DFT results

Formula  Case  Theory  Remark  Transition level above valence band of 4H-SiC (+1/-1) [eV]
substitutional O on the C sublattice with added H, close to the interface of SiO2 on 4H-SiC(11-20)  2.5 Å on the 4H-SiC side of interface 1  HSE  one site in one model; this method missed its lab check  2.72